DFT results

CH3CHCH2 adsorbed on Al/Rh-terminated RhAl(110)
functional: detailed balance with unit sticking on rev-vdW-DF2
remark: this method missed its lab check on binding energies
log10 of the desorption rate constant in s⁻¹ at 200 °C: 6.9
log10 of the desorption rate constant in s⁻¹ at 300 °C: 8.6
log10 of the desorption rate constant in s⁻¹ at 400 °C: 9.8

atomic Br adsorbed on Mo/Si-terminated tetragonal MoSi2(110)
functional: detailed balance with unit sticking on rev-vdW-DF2
remark: this method missed its lab check on binding energies
log10 of the desorption rate constant in s⁻¹ at 200 °C: -20.9
log10 of the desorption rate constant in s⁻¹ at 300 °C: -14.9
log10 of the desorption rate constant in s⁻¹ at 400 °C: -10.6